Calculated properties

With WC, we obtain for a RaPo(001) slab (Fm-3m) (14.6-Å-thick slab) (remark: doubtful: it includes the strain energy of another functional's geometry) a surface energy σ of 0.25 J/m².
With HSE06, we obtain for a (110)-oriented slab of LaYAgCu (thickness: approx. 8 Å) a workfunction of 3.07 eV.
Calculations on a (010)-oriented slab of MgNi5 (t ≈ 11 Å, outermost Ni atoms replaced with Au) with PBEsol yield an avg. NN distance rNN of 2.513 angstrom, a distance between the outermost atomic planes of 11.11 angstrom and a minimum distance d_min from a substitution site to any atom in the rest of the slab of 2.594 angstrom.
Calculations on Nb2MoRu (P4/mmm) with vdW-DF3-opt1 yield a density of states within about 0.4 eV of the Fermi energy of 0.584 states/eV per atom.
Calculations on the point defect N_{O} in lutetium oxysulphide (Lu2O2S) (P-3m1) (sublattice concentration 1/12) with r²SCAN yield a lattice parameter along the a axis of 3.707 angstrom, a cell length c of 6.483 angstrom, a mean dopant-site bond length (CN = 4) of 2.259 angstrom and a volumetric strain based on volume per atom of 0.486 %.
Calculations on Ir6Zn5Ge (Cmmm) with r²SCAN yield a density of states within about 0.4 eV of the Fermi energy of 0.421 states/eV per atom.
With optB88-vdW, we obtain for a (110)-oriented slab of Pd3In2Sb (ca. 12 Å thick, in the ordered crystal's own setting) a workfunction of 4.54 eV.
With HISS, we obtain for a 2D slab of ZrSSe (P2/m) (1 ML) a CBM depth below vacuum of 5.17 eV.
With PBEsol, we obtain for a SrPdAgSi2(100) slab (I-4m2) (8.7-Å-thick slab) a density of states within about 0.2 eV of the Fermi energy of 0.553 states/eV per atom.
Calculations on a LiScPdSn(110) slab (F-43m) (6.8-Å-thick slab) with MGGAC yield a workfunction of 2.87 eV.
With HSE06, we obtain for the neutral point defect V_{Ni} (site 2 of 3) in Fe4Ni3 (P-1) (supercell of 28 atoms, under iron-rich conditions) (remark: doubtful: it includes the strain energy of another functional's geometry) a formation energy E_f of 1.43 eV.
With PBEsol+DMFT, we obtain for FeNi5B4 (C2/m) a largest screened d-shell local moment in the paramagnetic phase of 1.207 μB, a maximum equal-time d-shell moment of 1.998 μB and a quasi-particle mass in units of the bare band mass of 2.167.
Calculations on the neutral point defect V_{Cl} in caesium hexachloroplumbate(IV) (Cs2PbCl6) (P-3) (27-atom simulation cell, with respect to the elemental phases) with PBEsol+D3 (remark: doubtful: it includes the strain energy of another functional's geometry) yield a formation energy E_f of 1.48 eV.
With HISS+SOC, we obtain for a Pt2CuGa(100) slab (I4/mmm) (4.0-Å-thick slab) a calculated Eg of 0.00 eV.
Calculations on MgAs2P2 (P21/c) with WC yield a formation energy of -0.23 eV atom⁻¹.
With HSE06, we obtain for the (11-20) surface of RhPtCu2 (R3m) (5.3 Å film) a calculated Eg of 0.00 eV.